Calculated properties

## SiGe(001) covered by Yb3Si5
r2SCAN with HSE06 band edges results
electron barrier: 0.31 eV
hole barrier: 0.73 eV

## WSe2 monolayer in contact with Al(100)
r2SCAN+rVV10 with HSE06 band edges results
remark: this method failed a lab check: a barrier's change between two contacts, against spectra
electron barrier: 0.849 eV
hole barrier: 0.90 eV

## trigonal MgAl2C2(0001) contacted by hexagonal ZrB2(10-11)
r2SCAN+rVV10 with HSE06 band edges results
remark: this method failed a lab check: a barrier's change between two metals on one substrate
electron barrier: 1.99 eV
hole barrier: 0.53 eV

## cubic PbSe(100)/tetragonal InGaP2(100) [zincblende (110)] stack
r2SCAN+rVV10 with HSE06 band edges results
valence offset (film less substrate): 0.35 eV

## Cl interstitial at the interface between GeO2 and the Ge(001) substrate, at a coverage of 1.55 × 10¹⁴ atoms cm⁻²
r²SCAN results
remark: another sort of site lies lower; a nearly equal site gives another shift; includes band bending; an idealized interface; this method failed its lab check
potential step from the dopant (rise of GeO2's bands against Ge's): 0.37 eV

## Sn in place of Si at the interface of CoSi2(001) on Si(001), sevenfold, 1.69×10¹⁴ per cm²
r²SCAN results
remark: a lone dopant may differ; an idealized interface; this method failed its lab check
shift of the electron barrier (doped less clean): -0.02 eV

## hexagonal TlInS2(0001) contacted by tetragonal TaNi2(110)
r2SCAN+rVV10 with HSE06 band edges results
remark: this method failed a lab check: a barrier's change between two metals on one substrate
electron barrier: -0.15 eV
hole barrier: 0.93 eV

## crystalline ReZr on amorphous ZrO2 with 2 O/nm² between them
r²SCAN results
remark: a learned potential made the glass; this method failed its lab check
effective work function: 3.523 eV

## cubic ZnS(110) deposited on orthorhombic KAs(001)
r2SCAN+rVV10 results
work of separation: 0.30 J/m²
shortest distance across: 2.58 Å
interface dipole: 1.87 eV

## cubic ScAl3(111) deposited on triclinic CaGe2O5(100)
r2SCAN+rVV10 results
shortest distance across: 1.83 Å
interface dipole: -0.98 eV

## monoclinic ZnV2O6(001) contacted by orthorhombic Cu3Al(100)
r2SCAN+rVV10 with HSE06 band edges results
remark: this method failed a lab check: a barrier's change between two metals on one substrate
electron barrier: 0.59 eV
hole barrier: 3.00 eV

## Y(0001)/ScPO4(100) (zircon type) interface
r2SCAN+rVV10 with HSE06 band edges results
electron barrier: 1.10 eV